DFT results

compound & system & functional & remark & result \\
\hline
amorphous TiO₂ surface model with OH at 4.1 nm⁻² and a bound Mo(CO)₅ species produced from Mo(CO)₆ with loss of CO & reaction Mo(CO)5* + H2 → Mo(CO)5(H2) (which leaves the surface), supercell area of 1.46 nm² & r2SCAN+rVV10 & one patch of a glass that a learned potential made & Bader net atomic charge of the reacting O at the saddle point -1.19 e; Bader net atomic charge of the reacting Mo at the saddle point 1.42 e \\
methylated a-SiO₂ (SiOCH model) with 2.8 Si-CH₃ and 1.4 OH per nm² & reaction O-H* + Mo(MeCp)(CO)2(NO) → O-Mo(CO)2(NO)* + MeCpH (Mo(MeCp)(CO)2(NO) = dicarbonyl(methylcyclopentadienyl)(nitrosyl)molybdenum), supercell area of 1.45 nm² & r2SCAN+rVV10 & one patch of a glass that a learned potential made; the slab may have a lower form & Bader net atomic charge of the reacting O at the saddle point -1.47 e; Bader net atomic charge of the reacting H at the saddle point 0.44 e; Bader net atomic charge of the reacting Mo at the saddle point 1.63 e \\
a-HfO₂ (6.7 OH/nm²) & reaction O-H* + Hf(NEtMe)4 → O-Hf(NEtMe)3* + HNEtMe (Hf(NEtMe)4 = tetrakis(ethylmethylamido)hafnium) at a full inhibitor layer of aniline (bound by aniline + OH* → C6H6N* + H2O; 4.2 per nm²), supercell area of 1.19 nm² & r2SCAN+rVV10 & a surface atom is drawn up, over an unknown barrier; an unconfirmed saddle; one patch of a glass that a learned potential made & Bader net atomic charge of the reacting O at the saddle point -1.29 e; Bader net atomic charge of the reacting H at the saddle point 0.56 e; Bader net atomic charge of the reacting Hf at the saddle point 2.47 e; Bader net atomic charge of the reacting N at the saddle point -1.25 e \\
a-Al₂O₃ (7.2 OH/nm²) & reaction O-H* + MoCl5 → O-MoCl4* + HCl at a full inhibitor layer of pyrrole (bound by pyrrole + OH* → C4H4N* + H2O; 2.7 per nm²), less one molecule per cell,, supercell area of 1.11 nm² & r2SCAN+rVV10 & an unconfirmed saddle; one patch of a glass that a learned potential made; the slab has a lower form & Bader net atomic charge of the reacting O at the saddle point -1.32 e; Bader net atomic charge of the reacting H at the saddle point 0.46 e; Bader net atomic charge of the reacting Mo at the saddle point 2.07 e; Bader net atomic charge of the reacting Cl at the saddle point -0.47 e \\